First-principles data

crystal  symmetry  theory  result
N₃RuSr₂  C2/c  DFT-r2SCAN  Ru-site Vzz 9.44 ×10²¹ V/m²; Ru quadrupolar asymmetry parameter ηQ 0.70; Ru NQCC (absolute value) 105 MHz; Ru NQR frequency ν_NQR (highest line) 29.2 MHz
GaLaN  Cmcm  DFT-r2SCAN  La-site Vzz 7.08 ×10²¹ V/m²; La quadrupolar asymmetry parameter ηQ 0.07; La NQCC (absolute value) 35.3 MHz; La NQR frequency ν_NQR (highest line) 7.56 MHz; Ga-site Vzz 10.4 ×10²¹ V/m²; Ga quadrupolar asymmetry parameter ηQ 0.14
CuRh₅  Cm  DFT-r2SCAN  Cu-site Vzz -0.60 ×10²¹ V/m²; Cu quadrupolar asymmetry parameter ηQ 0.39; Cu NQCC (absolute value) 3.19 MHz; Cu NQR frequency ν_NQR (highest line) 1.64 MHz
Cu₃Mg₃Y  P6₃/m  DFT-r2SCAN  Cu-site Vzz 5.46 ×10²¹ V/m²; Cu quadrupolar asymmetry parameter ηQ 0.76; Cu NQCC (absolute value) 29.0 MHz; Cu NQR frequency ν_NQR (highest line) 15.9 MHz